Computed values

Si0.5Ge0.5(100)-2×1 with one H per dimer atom, post-adsorption of 0.8 HF/nm², 1.23 nm² cell by r2SCAN+rVV10 (remark: a rebuilt layer, which a real surface needn't reach; from a provisional projection; one random arrangement of the alloy) -> mean ICOHP of the intact back bonds to Ge, Si before the modification (surface Ge bonded to 1 H of the added atoms) -5.27 eV, mean ICOHP of the intact back bonds to Ge, Si after the modification (surface Ge bonded to 1 H of the added atoms) -5.34 eV